DFT results

NaLaTi2O6 (space group R3) | rev-vdW-DF2 | net spin moment: 0.00 μB per atom
matteuccite (NaHSO4·H2O) | r2SCAN | net spin moment: 0.00 μB per atom
BeZnSi (beryllium zinc silicide) (space group F-43m, no. 216) | r2SCAN | net spin moment: 0.00 μB per atom
Ba2ThMn2As4 (barium thorium manganese arsenide) (space group C2/m, no. 12) | r2SCAN | net spin moment: 0.00 μB per atom
sodium antimonite (space group C2/c, no. 15) | r2SCAN | net spin moment: 0.00 μB per atom
MgBeTe2 (magnesium beryllium telluride) (space group I-42d, no. 122) | r²SCAN+rVV10 | net spin moment: 0.00 μB per atom
InTaSe2 (indium tantalum selenide) (space group P-6m2, no. 187) | r2SCAN | net spin moment: 0.00 μB per atom
Rb3AgO (rubidium silver oxide) (space group P6_3/mmc, no. 194) | HSE06 | net spin moment: 0.00 μB per atom